DFT results

[r²SCAN] ZnGa2GeN4 in I-42m, #121: lowest optical phonon frequency at Γ (imaginary shown as negative) = 180.9 cm-1, average lattice thermal conductivity at 300 K = 85.21 W/(m·K), lattice thermal conductivity perpendicular to the c axis at 300 K = 84.06 W/(m·K), c-axis component of the lattice thermal conductivity tensor at 300 K = 87.51 W/(m·K), average κL at 300 K (isotopically pure) = 94.85 W/(m·K)
[HSE06+D3(BJ)] TiSnPtS6 in R3, #146: lowest optical phonon frequency at Γ (imaginary shown as negative) = -44.15 cm-1
[SevenNet-0 (machine-learned potential)] Al2B2AsBi3 in C2, #5: lowest optical phonon frequency at Γ (imaginary shown as negative) = 41.07 cm-1
[MACE-MPA-0 (machine-learned potential)] Mg2Mn2Ti in I4/mmm, #139: lowest optical phonon frequency at Γ (imaginary shown as negative) = 110.3 cm-1
[GGA-PBEsol] TiNbMo4 in F-43m, #216: lowest optical phonon frequency at Γ (imaginary shown as negative) = 149.2 cm-1
[r²SCAN] Al2B5N6P in R3m, #160, +3% biaxial strain in the (0001) plane, other dimensions held: lowest optical phonon frequency at Γ (imaginary shown as negative) = 116.7 cm-1
[LDA] In3GaAsBi3 in R3m, #160: lowest optical phonon frequency at Γ (imaginary shown as negative) = 22.25 cm-1
[PET-MAD-S 1.6 (machine-learned potential)] Mg2Cd5STe6 in R3m: lowest optical phonon frequency at Γ (imaginary shown as negative) = 16.55 cm-1